Simulation summary

When the gas-phase dissociation InMe2(SiMe3)⁺ → InMe2 + SiMe3⁺ is calculated with ωB97M-V//ωB97X-D3(BJ) (remark: not checked against measurements), the E_diss at 0 K is 1.49 eV.
We ran ωB97M-V//ωB97X-D3(BJ) on the gas-phase dissociation SnF4(OMe2)⁺ (in loosely held pieces) → SnF4⁺ + Me2O (remark: not checked against measurements) and found that its E_diss at 0 K is 4.56 eV.
We ran ωB97M-V//ωB97X-D3(BJ) on RhF(CO)₂⁺ → F⁺ + Rh(CO)₂ in the gas phase (remark: not checked against measurements) and found that its E_diss at 0 K is 12.56 eV.
We ran ωB97M-V//ωB97X-D3(BJ) on the unimolecular decomposition NCO⁻ → O + CN⁻ in vacuum (parent molecule: the neutral radical of the isocyanato ligand) (remark: not checked against measurements) and found that its E_diss at 0 K is 5.46 eV.
We ran ωB97M-V//ωB97X-D3(BJ) on the gas-phase dissociation Si(tBu)F3⁻ → Si(tBu)F2 + F⁻ (remark: not checked against measurements; the ion is at best metastable; a dipole-bound anion wouldn't show in this basis) and found that its E_diss at 0 K is 2.82 eV.
When the gas-phase dissociation MoO2(NEtMe)⁺ → MoO(NEtMe)⁺ + O is calculated with ωB97M-V//ωB97X-D3(BJ) (remark: not checked against measurements), the E_diss at 0 K is 5.50 eV.
When the gas-phase reaction GaClBr⁻ → GaCl + Br⁻ is calculated with ωB97M-V//ωB97X-D3(BJ) (remark: not checked against measurements), the E_diss at 0 K is 1.27 eV.
We ran ωB97M-V//ωB97X-D3(BJ) on CFClI⁺ → CClI⁺ + F (gas phase) (remark: not checked against measurements) and found that its E_diss at 0 K is 5.05 eV.
When GeF₂Br⁺ → F⁺ + GeFBr in the gas phase is calculated with ωB97M-V//ωB97X-D3(BJ) (remark: not checked against measurements), the E_diss at 0 K is 11.29 eV.
When the gas-phase dissociation InMe(OSiMe3)⁺ → InMe⁺ + OSiMe3 is calculated with ωB97M-V//ωB97X-D3(BJ) (remark: not checked against measurements), the E_diss at 0 K is 3.66 eV.
When the Hf(NH₂)⁺ + NH₂ dissociation channel of isolated Hf(NH₂)₂⁺ is calculated with ωB97M-V//ωB97X-D3(BJ) (remark: not checked against measurements; spin-contaminated), the E_diss at 0 K is 4.31 eV.
When the gas-phase reaction WCl₂Br₃⁻ → WClBr₃ + Cl⁻ is calculated with ωB97M-V//ωB97X-D3(BJ) (remark: not checked against measurements; far from the other functionals), the E_diss at 0 K is 2.69 eV.
When the gas-phase dissociation TeCl2⁻ → TeCl⁻ + Cl is calculated with ωB97M-V//ωB97X-D3(BJ) (remark: not checked against measurements), the E_diss at 0 K is 2.89 eV.
When PtOBr₂⁺ → Br⁺ + PtOBr in the gas phase is calculated with ωB97M-V//ωB97X-D3(BJ) (remark: not checked against measurements; includes a large, rough spin-orbit shift; a ground state's spin is unsure; spin-contaminated), the E_diss at 0 K is 3.71 eV.
We ran ωB97M-V//ωB97X-D3(BJ) on the gas-phase dissociation AlCl(NEt2)⁺ → AlCl + NEt2⁺ (rearranged) (remark: not checked against measurements) and found that its E_diss at 0 K is 0.44 eV.
When the gas-phase dissociation Zn(allyl)Me⁻ → Zn(allyl) + CH3⁻ is calculated with ωB97M-V//ωB97X-D3(BJ) (remark: not checked against measurements; the ion is at best metastable), the E_diss at 0 K is 2.72 eV.